r2SCAN+rVV10 predicts that monoclinic MnCrS4 (space group C2/m) has an average volume of manganese atoms by Bader partitioning of 8.9 Å3, an average volume of chromium atoms by Bader partitioning of 9.1 Å3 and an average volume of sulfur atoms by Bader partitioning of 21.7 Å3. r2SCAN gives Li3Y3PaS8 (space group R-3m) an average volume of lithium atoms by Bader partitioning of 4.0 Å3, an average volume of yttrium atoms by Bader partitioning of 14.4 Å3, an average volume of protactinium atoms by Bader partitioning of 19.4 Å3 and an average volume of sulfur atoms by Bader partitioning of 32.4 Å3. r2SCAN gives Hf2Ag3 (space group P4/nmm) an average volume of hafnium atoms by Bader partitioning of 16.6 Å3 and an average volume of silver atoms by Bader partitioning of 20.1 Å3. r2SCAN gives monoclinic Ag3BiF8 (space group P2) an average volume of silver atoms by Bader partitioning of 18.3 Å3, an average volume of bismuth atoms by Bader partitioning of 18.7 Å3 and an average volume of fluorine atoms by Bader partitioning of 15.9 Å3. r2SCAN gives orthorhombic Sr3In9Ge2 (space group Immm) an average volume of strontium atoms by Bader partitioning of 21.2 Å3, an average volume of indium atoms by Bader partitioning of 29.5 Å3 and an average volume of germanium atoms by Bader partitioning of 27.1 Å3. r2SCAN predicts that Ba2Fe2Ge2N (space group C2/m) has an average volume of barium atoms by Bader partitioning of 27.1 Å3, an average volume of iron atoms by Bader partitioning of 14.8 Å3, an average volume of germanium atoms by Bader partitioning of 29.0 Å3 and an average volume of nitrogen atoms by Bader partitioning of 14.9 Å3. r2SCAN predicts that triclinic Ca13Rh2 (space group P-1) has an average volume of calcium atoms by Bader partitioning of 31.8 Å3 and an average volume of rhodium atoms by Bader partitioning of 72.8 Å3. r2SCAN gives tetragonal YAu2Al2 (space group P4/nmm) an average volume of yttrium atoms by Bader partitioning of 16.5 Å3, an average volume of gold atoms by Bader partitioning of 32.1 Å3 and an average volume of aluminum atoms by Bader partitioning of 8.3 Å3. r2SCAN predicts that orthorhombic Co3Rh2 (space group Immm) has an average volume of cobalt atoms by Bader partitioning of 10.6 Å3 and an average volume of rhodium atoms by Bader partitioning of 15.1 Å3. r2SCAN gives tetragonal Sr2NiPd3Sb4 (space group P-4m2) an average volume of strontium atoms by Bader partitioning of 19.4 Å3, an average volume of nickel atoms by Bader partitioning of 17.0 Å3, an average volume of palladium atoms by Bader partitioning of 22.5 Å3 and an average volume of antimony atoms by Bader partitioning of 26.4 Å3. r2SCAN+rVV10 gives AgCmSe2 (space group P-421m) an average volume of silver atoms by Bader partitioning of 21.7 Å3, a mean atomic basin volume of curium from Bader analysis of 19.9 Å3 and an average volume of selenium atoms by Bader partitioning of 29.7 Å3. r2SCAN+rVV10 gives La3CBr5 (space group C2/c) an average volume of lanthanum atoms by Bader partitioning of 22.3 Å3, an average volume of carbon atoms by Bader partitioning of 19.0 Å3 and an average volume of bromine atoms by Bader partitioning of 36.4 Å3.